## polar Pca2₁ HfO2 containing Lu on 6.25% of cation sites together with compensating O-site vacancies on 1.56% of O sites, (111) film at +2% biaxial strain, one quasi-random Hf30Lu2O63 cell, single domain, axis 1 the long one and 3 along the polarization as counted from fluorite
r2SCAN+rVV10 results
remark: not checked against measurements
elastic constant C44: 84 GPa
elastic constant C55: 64 GPa
elastic constant C66: 108 GPa

## polar Pca2₁ HfO2 containing K on 6.25% of cation sites together with compensating O-site vacancies on 4.69% of O sites, stress-free, one quasi-random Hf30K2O61 cell, single domain, axis 1 the long one and 3 along the polarization as counted from fluorite
LDA results
remark: not checked against measurements; the polar phase is strongly distorted
elastic constant C44: 73 GPa
elastic constant C55: 80 GPa
elastic constant C66: 86 GPa

## polar Pca2₁ Hf0.25Zr0.75O2 containing Ba on 3.12% of cation sites together with compensating O-site vacancies on 1.56% of O sites, stress-free, one quasi-random Zr24Hf7BaO63 cell, single domain, axis 1 the long one and 3 along the polarization as counted from fluorite
PBEsol results
remark: not checked against measurements
elastic constant C44: 81 GPa
elastic constant C55: 79 GPa
elastic constant C66: 110 GPa